CO adsorbed on bare hexagonal La₂O₃(0001), molecular adsorbate, areal density 0.83 nm⁻²; r2SCAN+rVV10; shortest bond from adsorbate C to surface La 2.92 Å; largest change in d(C–O) from the free to the adsorbed molecule 0.000 Å